Crystal	System	Functional	Remark	kB T² d ln k_des/dT for molecular desorption at 250 °C [eV]	Decadic logarithm of the molecular desorption rate constant in s⁻¹ at 150 °C	Decadic logarithm of the molecular desorption rate constant in s⁻¹ at 250 °C	Decadic logarithm of the molecular desorption rate constant in s⁻¹ at 350 °C	Decadic logarithm of the molecular desorption rate constant in s⁻¹ at 450 °C
methylated a-SiO2 (SiOCH model) with 2.8 Si-CH3 and 1.4 OH per nm²	pivalic acid adsorbed, 1.45 nm² cell	transition-state theory on optB88-vdW//r2SCAN+rVV10	not checked against measurements; one patch of a glass that a learned potential made; the slab may have a lower form	0.94	6.4	8.6	10.0	11.0